Bi₂In₆PSb₃ (Cm), uniaxially strained by +1% along [001] | DFT (r2SCAN) | lattice constant a: 23.97 Å | unit-cell edge length b: 4.590 Å | unit cell dimension c: 8.045 Å | ρ_calc: 5.995 g/cm3 | avg. NN distance r_NN: 2.765 Å | minimum first-shell distance around Sb: 2.811 Å